## C_3≡N configuration, N substituting for the dangling-bond Si, near the SiO2/4H-SiC(11-20) interface, 0.8 Å on the 4H-SiC side of interface 2
hybrid DFT (HSE06) results
remark: one site in one model
M_tot (spin) for charge state +1: 1 μ_B
shortest bond length of the N atom, to C, charge state +1: 1.491 Å
IAO charge on the nitrogen atom (q = +1): 0.00 e
largest atomic Hirshfeld spin population, on N, charge state +1: 0.42 μ_B